Calculated properties

| Crystal | Symmetry | Theory | Remark | Highest zone-center phonon frequency [cm⁻¹] |
|---|---|---|---|---|
| ScOAt | Pmmn | r²SCAN+D4 | without LO-TO splitting | 532 |